{"compound": "diamond cubic Si", "space_group": "Fd-3m", "system": "interstitial vanadium (V, which isn't a vacancy), charge +1, spin 2, about D2d symmetry, nucleus: Si with 4 Si at 2.35 to 2.41 Å and 1 V at 2.74 Å, 2.74 Å from the atom with the most spin, mean of 4 alike", "method": "r2SCAN on HSE06 geometries", "remark": "the ground state is unsure; the isotropic part lacks core polarization", "isotropic HFCC of ²⁹Si [MHz]": 4.00, "anisotropic HF interaction constant b for ²⁹Si (defined by A∥ = a + 2b) [MHz]": -2.39}